First-principles data

| Formula | Theory | Smallest bond length between C of the adsorbate and Cu of the surface [Å] | Smallest bond length between N of the adsorbate and Cu of the surface [Å] | Longest C-H bond length in the adsorbate [Å] | Longest C-N bond length in the adsorbate [Å] |
|---|---|---|---|---|---|
| CH2NCH on Cu(111) | rev-vdW-DF2 | 1.99 | 1.98 | 1.10 | 1.40 |